Simulation summary

We ran GGA-PBEsol on an I_Br center in a sheet of C3NH5Br (25% I) (remark: doubtful: the cell isn't fully relaxed) and found that its E_vac − E_CBM is 3.02 eV.